DFT results

According to HSE06 + one-dimensional multiphonon theory, Ca on Ga's site in wurtzite GaN in P63mc (net spin 1 μB at charge 0 and 0 μB at charge -1) (remark: from an extrapolated curve; near or past the s-wave limit, so it only shows fast capture; such values missed their lab check badly, and real capture can be far faster) has a hole capture cross-section σ_p at 300 K via direct multiphonon emission, defect charge q = -1 before capture of 4.5e-13 cm², a hole capture cross-section σ_p at 150 K via direct multiphonon emission, defect charge q = -1 before capture of 9.7e-13 cm², a hole capture cross-section σ_p at 450 K via direct multiphonon emission, defect charge q = -1 before capture of 2.7e-13 cm², a direct multiphonon rate coefficient for hole capture at T = 300 K into the defect with initial charge q = -1 of 4.5e-06 cm³/s and a thermal activation energy of σ_p near 300 K, hole capture by the defect in charge state -1 of -0.03 eV.